Simulation summary

1. methylated amorphous SiO2 (a model of SiOCH), with 2.8 Si-CH3 and 1.4 OH per nm², reaction CF3COOH → C2HO2F3(CH3)* (in which the surface's Si-C bond parts, with what it took from the surface in brackets), 1.45 nm² cell: r2SCAN+rVV10 (remark: one patch of a glass that a learned potential made; the slab may have a lower form) atoms-in-molecules (AIM) charge of the reacting Si atom at the transition state 3.27 e, atoms-in-molecules (AIM) charge of the reacting O atom at the transition state -1.38 e
2. amorphous Si3N4 with 4.3 NH2 and 4.3 NH per nm², reaction Mo(CO)6 → MoC6O6(NH2)* (in which the surface's Si-N bond parts, with what it took from the surface in brackets) at a full inhibitor layer of butanoic acid (bound by nPrCOOH + NH2* → C4H7O2* + NH3; 4.3 per nm²), less one molecule per cell,, 1.16 nm² cell: r2SCAN+rVV10 (remark: one patch of a glass that a learned potential made; the slab has a lower form) atoms-in-molecules (AIM) charge of the reacting Si atom at the transition state 3.17 e, atoms-in-molecules (AIM) charge of the reacting N atom at the transition state -1.64 e, atoms-in-molecules (AIM) charge of the reacting C atom at the transition state 0.92 e, atoms-in-molecules (AIM) charge of the reacting O atom at the transition state -1.28 e